DFT results

Formula & Symmetry & Case & Method & Remark & Result & lab value \\
\hline
Cd2ZnSeTe2 & Imm2 & +1% biaxial strain in the (100) plane & HSE06@PBE & - & calculated band gap 1.17 eV & - \\
rubidium tantalate & R3m & - & MACE-MPA-0 (machine-learned potential) & - & formation energy -2.72 eV per atom & - \\
PdNi₂GeSi₂ & P4mm & at 4 GPa & DFT (PBEsol) & - & density 7.841 g/cm³; mean distance to the nearest neighbour 2.325 Å; mean distance from the Pd site to its 10 nearest neighbours 2.608 Å & - \\
bcc Fe & Im-3m & - & revPBE & - & magnetic moment 2.23 μB per atom & saturation moment per atom = 2.22 μB (from saturation magnetisation) \\
W3MoS8 & P-6m2 & -4.5% biaxial strain in the (0001) plane, other dimensions held & PBE+D3(BJ) & - & mean distance to the nearest neighbour 2.378 Å; shortest distance from W to its first shell of neighbours 2.381 Å; longest distance from W to its first shell of neighbours 2.381 Å & - \\
B2 LuAu & Pm-3m & - & DFT (LDA) & - & density of states within about 0.2 eV of the Fermi level 0.480 states/eV per atom; mean Fermi velocity 7.032 10⁵ m/s & - \\
W₄Se₅Te₃ & Pm & - & DFT (LDA) & doubtful & electron effective mass 0.59 electron masses & - \\
Li7Ge2 & Cmmm & on the lattice of Li7Sn2 & DFT (PBE) & - & bulk modulus 15 GPa & - \\
InB₄P₅ & Cm & - & PET-OMat-S (machine-learned potential) & without LO-TO splitting & highest zone-center phonon 734 cm⁻¹ & - \\
Zr₃TiPt₄Si₄ & Pm & +2% biaxial strain in the (001) plane, other dimensions held & DFT (r2SCAN) & - & mean distance to the nearest neighbour 2.572 Å; shortest distance from Pt to its first shell of neighbours 2.442 Å; longest distance from Pt to its first shell of neighbours 3.097 Å & - \\
SnGeTiSiO₈ & Imm2 & - & DFT (PBEsol) & - & calculated band gap 1.85 eV & - \\
Ti₂Ni₂GeSi & P2₁/m & +1% biaxial strain in the (010) plane, other dimensions held & DFT (r2SCAN) & doubtful: the average over energy may be far from the value at the Fermi level itself, and can even change the other way & density of states within about 0.4 eV of the Fermi level 0.499 states/eV per atom & - \\
CdBe₃S₂Se₂ & P3m1 & - & PET-OMAD-S (machine-learned potential) & - & lowest optical phonon at the zone centre (negative if imaginary) 48.97 cm⁻¹ & - \\
HfZr & Pm-3m & - & WC & doubtful: it includes the strain energy of another functional's geometry & formation energy 0.13 eV per atom & - \\
Cd₃SeTe₂ & Imm2 & -0.75% biaxial strain in the (010) plane & PET-MAD-S 1.6 (machine-learned potential) & - & volume 32.8 Å³ per atom & - \\
In₃GaAlP₂As₃ & Cm & - & PET-OMat-S (machine-learned potential) & - & volume 25.8 Å³ per atom & - \\
TiVO₄ & I-4m2 & +3.6% uniaxial strain along [001] & PET-OMat-S (machine-learned potential) & - & volume 11.8 Å³ per atom & - \\
TlSbS₃ & Pnma & - & DFT (PBEsol) & doubtful: it includes the strain energy of another functional's geometry & formation energy -0.16 eV per atom & - \\
HfNi₂Si₂ & I4/mmm & - & DFT (PBE) & - & density of states within about 0.2 eV of the Fermi level 0.518 states/eV per atom & - \\
HfNbN₂ & P-6m2 & - & DFT (PBEsol) & - & formation energy -1.61 eV per atom & - \\
hexagonal InGaO₃ & P6₃/mmc & +1.5% uniaxial strain along [0001], other dimensions held & DFT (PBE) & - & energy relative to the unstrained cell 2.069 meV/atom; uniaxial stress, positive in tension 3.869 GPa & - \\
AgCu₃Ni₂Sn₂ & R3m & - & DFT (PBE) & - & formation energy 0.02 eV per atom & - \\
In2GaSb3 & P3m1 & - & RPBE & - & lowest optical phonon at the zone centre (negative if imaginary) 33.73 cm⁻¹ & - \\
W₂O₃S₃ & Cmm2 & +1% uniaxial strain along [010] & PBE+D3(BJ) & - & energy relative to the unstrained cell 0.275 meV/atom; uniaxial stress, positive in tension 0.472 GPa & - \\